Computed values

MnBr3 (P-31m) by r2SCAN+rVV10 → density 4.53 g/cc, ΔE vs. competing phases 29 meV/atom, cohesive energy E<sub>c</sub> 2.89 eV per atom, total density of states (TDOS) at E<sub>F</sub> 0.96 per eV per atom
Ac1 Se1 Te1 (P4bm) by r2SCAN+rVV10 → density 7.76 g/cc, ΔE vs. competing phases -1 meV/atom, cohesive energy E<sub>c</sub> 4.92 eV per atom, total density of states (TDOS) at E<sub>F</sub> 0.12 per eV per atom
Be3 Co1 Ni1 (P2/m) by r2SCAN → density 5.66 g/cc, ΔE vs. competing phases 41 meV/atom, cohesive energy E<sub>c</sub> 4.45 eV per atom, total density of states (TDOS) at E<sub>F</sub> 0.31 per eV per atom
ScNb4GaSi3 (P21) by r2SCAN → density 6.38 g/cc, ΔE vs. competing phases 15 meV/atom, cohesive energy E<sub>c</sub> 5.91 eV per atom, total density of states (TDOS) at E<sub>F</sub> 0.15 per eV per atom
BiCuO2 (P21/m) by r2SCAN+D4 → density 7.99 g/cc
L12 Pt<sub>3</sub>Ga by r2SCAN → density 18.12 g/cc, ΔE vs. competing phases 21 meV/atom, total density of states (TDOS) at E<sub>F</sub> 0.71 per eV per atom
Ag1 S2 Sc1 (R3m) by r2SCAN → density 4.31 g/cc, ΔE vs. competing phases -7 meV/atom
BaZnGe (P63/mmc) by r2SCAN → density 5.52 g/cc, ΔE vs. competing phases -51 meV/atom, cohesive energy E<sub>c</sub> 3.06 eV per atom, total density of states (TDOS) at E<sub>F</sub> 0.17 per eV per atom
B1 K2 Li1 P2 (P2<sub>1</sub>/c) by r2SCAN+rVV10 → density 1.79 g/cc, ΔE vs. competing phases 70 meV/atom, cohesive energy E<sub>c</sub> 3.34 eV per atom
strontium carbonate (R3m) by r2SCAN → density 3.83 g/cc, cohesive energy E<sub>c</sub> 6.01 eV per atom; vs experimental value: SrCO3 (strontianite, Pnma): density 3.76 g/cm³
K2 Pd1 Sr2 (P-3m1) by r2SCAN+rVV10 → density 2.34 g/cc, ΔE vs. competing phases 50 meV/atom, cohesive energy E<sub>c</sub> 2.25 eV per atom, total density of states (TDOS) at E<sub>F</sub> 0.56 per eV per atom
Cl3 O6 Sc1 (R32) by r2SCAN → density 1.86 g/cc, ΔE vs. competing phases 327 meV/atom, cohesive energy E<sub>c</sub> 3.19 eV per atom
HfCo2Ge2 (I4/mmm) by r2SCAN → density 10.36 g/cc, ΔE vs. competing phases 109 meV/atom, cohesive energy E<sub>c</sub> 5.04 eV per atom, total density of states (TDOS) at E<sub>F</sub> 0.47 per eV per atom
CaInBrCl2 (Cmcm) by r2SCAN+rVV10 → density 3.52 g/cc, ΔE vs. competing phases 43 meV/atom, cohesive energy E<sub>c</sub> 3.73 eV per atom
Ca1 Sb2 Zn2 (P-3m1) by r2SCAN+rVV10 → density 5.48 g/cc, cohesive energy E<sub>c</sub> 2.79 eV per atom
bismuth orthoniobate (P2/c) by r2SCAN → density 7.66 g/cc, ΔE vs. competing phases 17 meV/atom, cohesive energy E<sub>c</sub> 5.63 eV per atom; vs experimental value: BiNbO4 (phase not stated): density 7.297 g/cm³ (from XRD lattice parameters)